Simulation summary

With HSE, we obtain for Ca4PBr5 [C2/m] (remark: without LO-TO splitting) a top optical phonon of 281 cm-1.